First-principles data

Within r2SCAN+rVV10, trigonal Tl2O (space group P-3m1, #164) is found to have a density of 10.32 g/cm³, an energy above competing phases of -84 meV/atom and a cohesive energy of 3.20 eV/atom. In experiments on Tl2O (R-3m), the cohesive energy is 2.69 eV per atom (heats of formation). In experiments on Tl2O (rhombohedral, R-3m), the density is 10.36 g/cm³. Within r2SCAN, tetragonal ThIn (space group P4/mmm, #123) is found to have a density of 10.09 g/cm³, an energy above competing phases of 32 meV/atom, a cohesive energy of 4.55 eV/atom and a states at Fermi level of 1.03 per eV per atom. Within r2SCAN, orthorhombic LaZn4 (space group Cmcm, #63) is found to have a density of 6.87 g/cm³, an energy above competing phases of -15 meV/atom, a cohesive energy of 2.34 eV/atom and a states at Fermi level of 0.52 per eV per atom. Within r2SCAN, cubic Rb2MgBeF6 (space group Fm-3m, #225) is found to have a density of 4.38 g/cm³, an energy above competing phases of 193 meV/atom and a cohesive energy of 4.50 eV/atom. orthorhombic Ba2AgO3 (space group Immm, #71) was studied in HSE06, where its density equals 6.58 g/cm³. Ti6PdSb (space group Pm-3) was studied in r2SCAN, where its density equals 6.38 g/cm³, its energy above competing phases equals 5 meV/atom, its cohesive energy equals 4.73 eV/atom and its states at Fermi level equals 0.76 per eV per atom. Within r2SCAN, orthorhombic W2FeNiB2 (space group Pmn2_1, #31) (no spin) is found to have a density of 13.70 g/cm³, a cohesive energy of 6.58 eV/atom and a states at Fermi level of 0.34 per eV per atom. orthorhombic Sc12Co4Ru3 (space group Immm, #71) was studied in r2SCAN, where its density equals 5.02 g/cm³, its energy above competing phases equals 167 meV/atom, its cohesive energy equals 4.73 eV/atom and its states at Fermi level equals 0.80 per eV per atom. rhombohedral GdTi3Ni3Sn4 (space group R3m, #160) was studied in r2SCAN, where its density equals 7.32 g/cm³, its energy above competing phases equals 77 meV/atom, its cohesive energy equals 4.64 eV/atom and its states at Fermi level equals 0.31 per eV per atom. Na2AuO2 (space group Ibam) was studied in HSE06+D3, where its density equals 5.96 g/cm³. Within r2SCAN, KFe3O5 (space group R32) is found to have a density of 4.58 g/cm³, an energy above competing phases of 16 meV/atom and a cohesive energy of 4.95 eV/atom. LiC6Br (space group P-6m2) was studied in r2SCAN+rVV10, where its density equals 2.39 g/cm³, its energy above competing phases equals 48 meV/atom and its cohesive energy equals 6.56 eV/atom. Cs2OsO4 (space group P-62m) was studied in r2SCAN, where its density equals 6.12 g/cm³ and its cohesive energy equals 4.51 eV/atom. Within r2SCAN, GdCoO3 (space group Pnma) is found to have a density of 8.33 g/cm³, an energy above competing phases of -16 meV/atom and a cohesive energy of 6.00 eV/atom. Measurements on GdCoO3 (Pnma) find a density of 8.397 g/cm³ (perovskite, from unit-cell volume). Within r2SCAN+rVV10, parkerite-type Ni3Bi2S2 is found to have a density of 8.67 g/cm³, an energy above competing phases of -19 meV/atom, a cohesive energy of 4.05 eV/atom and a states at Fermi level of 0.29 per eV per atom. In experiments on Ni3Bi2S2 (parkerite, Pmc21), the density is 8.4 g/cm³. rhombohedral TeSeO6 (space group R-3, #148) was studied in r2SCAN, where its density equals 6.01 g/cm³, its energy above competing phases equals 180 meV/atom and its cohesive energy equals 3.28 eV/atom. cubic XeKr (space group Fm-3m, #225) was studied in PBE, where its density equals 1.87 g/cm³, its energy above competing phases equals -21 meV/atom and its cohesive energy equals 0.02 eV/atom. Within PBE, tetragonal ScNbCo2Sb2 (space group I-42d, #122) is found to have a density of 7.64 g/cm³, an energy above competing phases of -173 meV/atom and a cohesive energy of 5.05 eV/atom. monoclinic GeSO3F4 (space group C2, #5) was studied in r2SCAN, where its density equals 2.94 g/cm³, its energy above competing phases equals -19 meV/atom and its cohesive energy equals 4.04 eV/atom. Within r2SCAN, cubic YNi (space group Pm-3m, #221) is found to have a density of 6.41 g/cm³, an energy above competing phases of 62 meV/atom, a cohesive energy of 4.70 eV/atom and a states at Fermi level of 0.65 per eV per atom. Within r2SCAN+rVV10, orthorhombic Ac2MgSb4 (space group Pccm, #49) is found to have a density of 7.01 g/cm³, an energy above competing phases of 27 meV/atom, a cohesive energy of 3.90 eV/atom and a states at Fermi level of 0.31 per eV per atom. orthorhombic KVO2 (space group Pbca, #61) was studied in r2SCAN+U, where its density equals 3.18 g/cm³ and its energy above competing phases equals 85 meV/atom. Within r2SCAN, monoclinic NdAu5As2 (space group P2_1/m, #11) is found to have a density of 13.49 g/cm³, an energy above competing phases of 32 meV/atom and a states at Fermi level of 0.16 per eV per atom. Within r2SCAN+U+rVV10, MnNbI6 (space group R3) is found to have a density of 5.14 g/cm³ and an energy above competing phases of 25 meV/atom.